DFT results

[rev-vdW-DF2] ordered W0.25Mo0.75O2 (space group #187), +1% [1-100] uniaxial strain: lattice parameter a = 2.840 Å, c lattice constant = 19.96 Å, ρ_calc = 7.195 g/cc, average distance from each atom to its closest neighbor = 2.039 Å, shortest bond length from W to its first coordination sphere = 2.048 Å, maximum first-shell bond length around tungsten = 2.058 Å
[DFT (PBE)] Ba2SrTi3O9 (space group #99): lattice parameter a = 3.976 Å, c lattice constant = 12.44 Å, ρ_calc = 5.489 g/cc, average distance from each atom to its closest neighbor = 2.084 Å, shortest bond length from Sr to its first coordination sphere = 2.690 Å, maximum first-shell bond length around strontium = 2.921 Å
[rev-vdW-DF2] GeSb2Te4 (space group #160), -1.5% [1-100] uniaxial strain: lattice parameter a = 4.235 Å, c lattice constant = 41.48 Å, ρ_calc = 6.327 g/cc, average distance from each atom to its closest neighbor = 2.977 Å, shortest bond length from Te to its first coordination sphere = 2.830 Å, maximum first-shell bond length around tellurium = 3.247 Å [measured: unstrained GeSb2Te4 (stable, layered, R-3m): density 6.467 g/cm³ (calculated from lattice parameters)]
[DFT (PBEsol)] Hg3AsSe4I (space group #186), external pressure of 4.5 GPa: lattice parameter a = 7.620 Å, c lattice constant = 8.917 Å, ρ_calc = 8.291 g/cc, average distance from each atom to its closest neighbor = 2.555 Å, shortest bond length from Se to its first coordination sphere = 2.421 Å, maximum first-shell bond length around selenium = 2.631 Å [measured: Hg3AsSe4I (hexagonal, P63mc) at ambient pressure: a = 7.69, c = 9.968 Å]
[DFT (PBE)] Cs3KRb2Cl3Br3 (space group #35), under biaxial strain of +3.6% in the (010) plane: lattice parameter a = 6.115 Å, b = 17.18 Å, c lattice constant = 8.684 Å, ρ_calc = 3.477 g/cc, average distance from each atom to its closest neighbor = 3.525 Å, shortest bond length from Rb to its first coordination sphere = 3.488 Å
[r2SCAN meta-GGA] LaYLuScO6 (space group #146): lattice parameter a = 5.679 Å, c lattice constant = 17.07 Å, ρ_calc = 5.681 g/cc, average distance from each atom to its closest neighbor = 2.176 Å
[DFT (PBEsol)] wurtzite CdO, under biaxial strain of +2% in the (0001) plane: lattice parameter a = 3.710 Å, c lattice constant = 5.433 Å, ρ_calc = 6.583 g/cc, average distance from each atom to its closest neighbor = 2.194 Å, shortest bond length from Cd to its first coordination sphere = 2.194 Å, maximum first-shell bond length around cadmium = 2.243 Å [measured: unstrained CdO (cubic, Fm-3m): density 8.192 g/cm³]
[DFT (PBEsol)] CdMg3S2Se2 (space group #35), under biaxial strain of +0.75% in the (001) plane: lattice parameter a = 8.306 Å, b = 8.317 Å, c lattice constant = 5.761 Å, ρ_calc = 3.400 g/cc, average distance from each atom to its closest neighbor = 2.498 Å, shortest bond length from Se to its first coordination sphere = 2.558 Å
[DFT (PBEsol)] MnFe2Ni9 (space group #65), external pressure of 3 GPa: lattice parameter a = 4.925 Å, b = 14.77 Å, c lattice constant = 3.480 Å, ρ_calc = 9.116 g/cc, average distance from each atom to its closest neighbor = 2.446 Å, shortest bond length from Mn to its first coordination sphere = 2.463 Å
[DFT-LDA] PbHgS2 (space group #166), external pressure of 2 GPa: lattice parameter a = 3.969 Å, c lattice constant = 18.99 Å, ρ_calc = 9.075 g/cc, average distance from each atom to its closest neighbor = 2.748 Å, shortest bond length from Pb to its first coordination sphere = 2.866 Å, maximum first-shell bond length around lead = 2.866 Å
[DFT (PBE)] ordered W0.5Mo0.5N (space group #25): lattice parameter a = 2.869 Å, b = 2.878 Å, c lattice constant = 4.976 Å, ρ_calc = 12.44 g/cc, average distance from each atom to its closest neighbor = 2.176 Å, shortest bond length from N to its first coordination sphere = 2.159 Å
[DFT (PBE)] La3YO6 (space group #6): lattice parameter a = 6.111 Å, b = 3.896 Å, c lattice constant = 6.692 Å, ρ_calc = 6.269 g/cc, average distance from each atom to its closest neighbor = 2.351 Å, β (conventional cell) = 90.44 degrees
[DFT (PBE)] ordered Sn0.5Ge0.25Si0.25 (space group #156): lattice parameter a = 4.327 Å, c lattice constant = 7.124 Å, ρ_calc = 4.860 g/cc, average distance from each atom to its closest neighbor = 2.648 Å, shortest bond length from Sn to its first coordination sphere = 2.641 Å, maximum first-shell bond length around tin = 2.692 Å
[DFT (PBEsol)] ordered Hf0.4Ti0.6N (space group #12): lattice parameter a = 10.15 Å, b = 3.072 Å, c lattice constant = 7.516 Å, ρ_calc = 9.289 g/cc, average distance from each atom to its closest neighbor = 2.128 Å, β (conventional cell) = 119.5 degrees
[DFT (PBE)] CSiO4 (space group Fmmm), at 6 GPa: lattice parameter a = 4.775 Å, b = 12.17 Å, c lattice constant = 11.28 Å, ρ_calc = 2.110 g/cc, average distance from each atom to its closest neighbor = 1.439 Å, avg. NN distance at the C site (4 neighbors) = 1.381 Å
[rev-vdW-DF2] BN (space group P-6m2): lattice parameter a = 2.512 Å, ρ_calc = 2.312 g/cc, average distance from each atom to its closest neighbor = 1.450 Å, shortest bond length from B to its first coordination sphere = 1.450 Å, maximum first-shell bond length around boron = 1.450 Å [measured: a = 2.504, c = 6.661 Å (α, hexagonal); BN (zincblende, F-43m): density 3.49 g/cm³ (ceramic, sintered compact)]